Computed values

Within DFT (r2SCAN), an O atom (bonded to 2 In and 1 Ga; 3.56 Å from the defect) at interstitial H (charge +1; as a hydroxyl; nearest metals In at 2.6 Å, In at 2.8 Å, In at 2.8 Å, In at 3.0 Å and Ga at 3.1 Å) in a-In–Ga–Zn–O with cation ratio In:Ga:Zn = 2:1:1 (remark: such values missed their lab check; a learned potential made the glass) is found to have a ¹⁷O NMR quadrupolar coupling parameter C_Q of -4.43 MHz and an EFG tensor asymmetry of 0.80. Within HSE06 on r2SCAN geometries, an O atom (bonded to 1 In and 2 Ga; 3.84 Å from the defect) at interstitial H (charge -1; as a hydroxyl; nearest metals Zn at 2.4 Å, Zn at 2.5 Å, Ga at 2.5 Å, Ga at 2.5 Å and In at 2.8 Å) in non-crystalline InGaZnO4 (remark: such values missed their lab check; a learned potential made the glass; metals trap two of the electrons, and in HSE06 such forms are almost never as stable as charge +1) is found to have a ¹⁷O NMR quadrupolar coupling parameter C_Q of 4.64 MHz. Within LAK on r2SCAN geometries, an O atom (bonded to 2 In and 2 Zn; 2.69 Å from the defect) at an O vacancy (charge +2; the missing O was bonded to 1 In and 3 Zn; nearest metals Zn at 2.2 Å, Zn at 2.6 Å, In at 2.7 Å, Zn at 2.7 Å and Zn at 3.3 Å) in a-In–Ga–Zn–O with cation ratio In:Ga:Zn = 3:1:1 (remark: such values missed their lab check; a learned potential made the glass) is found to have a ¹⁷O NMR quadrupolar coupling parameter C_Q of 4.79 MHz. An O atom (bonded to 1 In and 3 Zn; 3.74 Å from the defect) at interstitial H (charge +1; as a hydroxyl; nearest metals Zn at 2.3 Å, Zn at 2.5 Å, Ga at 2.5 Å, In at 2.9 Å and Ga at 3.0 Å) in a-In–Ga–Zn–O with cation ratio In:Ga:Zn = 1:1:2 was studied in HSE06 on r2SCAN geometries (remark: such values missed their lab check; a learned potential made the glass), where its ¹⁷O NMR quadrupolar coupling parameter C_Q equals -2.86 MHz.